Nb4V2C3 [C2/m] was studied in PET-OMAD-S (machine-learned potential), where its ΔEf equals -0.49 eV per atom.
Within PET-OMat-S (machine-learned potential), β-silicon nitride (+0.5% biaxial strain in the (0001) plane) is found to have an energy relative to the unstrained structure of 0.872 meV atom⁻¹ and an average in-plane stress (tensile positive) of 2.621 GPa.
NbW2GeSi5 [Cm] was studied in SCAN (remark: doubtful: it includes the strain energy of another functional's geometry), where its ΔEf equals -0.28 eV per atom.
Hf4ZrC2N3 [Imm2] was studied in DFT (LDA), where its density of states within about 0.2 eV of the Fermi energy equals 0.246 states/eV per atom.
Fe4Ta2O9 [P-3c1] (+1.5% biaxial strain in the (0001) plane) was studied in revPBE, where its net spin moment equals 1.07 Bohr magnetons per atom.
Within DFT-r2SCAN, a freestanding sheet of Nb2MoReSeS7 is found to have a calculated band gap Eg of 0.00 eV.
Within DFT-r2SCAN, TaNb3As2Sb2 [Pmm2] (remark: without LO-TO splitting) is found to have a highest optical phonon frequency at Γ of 252 cm-1.
BST50 (BaSrTi2O6) [P4/mmm] (+2.4% uniaxial strain along [100], other dimensions held) was studied in DFT-HSE06, where its calculated band gap Eg equals 3.10 eV. In the lab, Ba0.5Sr0.5TiO3 (alloy, Pm-3m) shows an optical gap of 3.96 eV (film).
A freestanding sheet of ordered Ta0.75Nb0.25S2 (+3% biaxial strain in its plane) was studied in DFT-r2SCAN (remark: without LO-TO splitting), where its highest optical phonon frequency at Γ equals 392 cm-1.
Within LDA (VWN), ordered MoSe1.5Te0.5 [P3m1] (+1.5% biaxial strain in the (0001) plane) is found to have a directionally averaged hole effective mass (harmonic mean) of 0.985 m₀.
bismuth oxide (Bi2O3) [P-3m1] (at 3 GPa) was studied in PET-OMAD-S (machine-learned potential) (remark: without LO-TO splitting), where its highest optical phonon frequency at Γ equals 417 cm-1.
Li2Fe3TeO8 [P6_3mc] (+0.75% biaxial strain in the (0001) plane) was studied in DFT-PBE, where its net spin moment equals 0.96 Bohr magnetons per atom.
Within DFT-PBE, hexagonal lanthanum oxysulfide is found to have an a of 4.063 angstrom, a c of 6.962 angstrom, a density ρ of 5.703 g/cm³, an average nearest-neighbor distance of 2.549 angstrom, a distance from sulfur to the closest atom in its first coordination shell of 3.051 angstrom and a maximum first-shell S–neighbour separation r_max of 3.051 angstrom. In the lab, it shows a = 4.052, c = 6.946 Å (hexagonal, powder, XRD Rietveld refinement) and a density of 5730 kg/m³, or 5.73 g/cm³.
Within LAK, Sr2Pd2In [C2/c] (+4.5% biaxial strain in the (100) plane) is found to have a density of states within about 0.2 eV of the Fermi energy of 0.420 states/eV per atom.
Within DFT-PBEsol, ordered Sn0.25Si0.25Ge0.5 [R3m] (+1.2% uniaxial strain along [0001]) is found to have a density of states within about 0.2 eV of the Fermi energy of 0.071 states/eV per atom, an energy relative to the unstrained structure of 1.487 meV atom⁻¹ and a σ_uniaxial (tensile > 0) of 1.463 GPa.
Within DFT-PBEsol, bcc zirconium is found to have a density of states within about 0.2 eV of the Fermi energy of 1.641 states/eV per atom, an average vF of 4.314 10⁵ m/s, a c11 of 90.22 GPa, a c12 of 94.46 GPa, a c44 of 30.21 GPa and a shear modulus (VRH average) of 10.38 GPa. Experiment gives Zr (hcp, P63/mmc) a shear modulus of 34.5 GPa.